Computed values

LaSb2O4Br in P4/mmm by CAM-B3LYP => wavenumber of the lowest-lying optical phonon at the Brillouin zone centre (negative if imaginary) -54.65 cm^-1
Na2BaSrAs2 in P-4m2 by PBEsol+D3 => wavenumber of the lowest-lying optical phonon at the Brillouin zone centre (negative if imaginary) 60.80 cm^-1
ordered VW0.5Mo0.5 in Fm-3m by LDA => wavenumber of the lowest-lying optical phonon at the Brillouin zone centre (negative if imaginary) 198.6 cm^-1
In3Ga2P2Sb3 in C2, +1.6% biaxial strain in the (010) plane by GGA-PBEsol => wavenumber of the lowest-lying optical phonon at the Brillouin zone centre (negative if imaginary) 57.40 cm^-1